r2SCAN meta-GGA predicts that the Ta(W)–V(Se) center in 2H-WSe2 (2H polytype, at the measured lattice, charge -1) has a Bader charge of W (mean over 2 atoms 2.5 Å from the defect's centre) of 0.84 e, a Bader charge of Se (mean over 2 atoms 2.6 Å from the defect's centre) of -0.65 e, a Bader charge of Se (one atom 2.8 Å from the defect's centre) of -0.62 e, a Bader charge of Se (mean over 2 atoms 3.4 Å from the defect's centre) of -0.58 e, a Bader charge of W (mean over 2 atoms 3.5 Å from the defect's centre) of 1.05 e and a Bader charge of Se (mean over 2 atoms 3.6 Å from the defect's centre) of -0.61 e.
r²SCAN on r²SCAN+rVV10 geometries predicts that a surface W atom (bonded to 10 W, and to O and C of the adsorbate; 0.1 Å above the adsorbate-free surface's top heavy atom; one of 2 alike) beside intact adsorbed RuCpEt(CO)2 on clean (110) surface of tungsten (coverage 0.88 per nm²) has a Bader charge of W (ground state) of 0.42 e and a Bader charge of W (with the core hole, counting its charge) of -0.17 e.